First-principles data

Q: What does r2SCAN give for orthorhombic iridium dioxide (IrO2) (space group No. 60)?
A: The bulk modulus B is 267 GPa.